Simulation summary

According to PBEsol, ScYSe₂ (space group P3̄m1) has a density of states N(E) averaged over approximately EF ± 0.4 eV of 0.634 states/eV per atom. At the LDA level, the (100) sodium zinc arsenate surface (space group I4̄) (12.8 Å slab) (remark: doubtful: it includes the strain energy of another functional's geometry) shows a surface formation energy of 0.81 J m⁻². At the HSE06 level, the (11-20) surface of RbKZn2P2 (space group P-3m1) (6.1 Å film) shows a CBM depth below vacuum of 2.43 eV. At the r2SCAN level, TaTi₂Ge₆ (space group C222) shows a density of states N(E) averaged over approximately EF ± 0.4 eV of 0.324 states/eV per atom.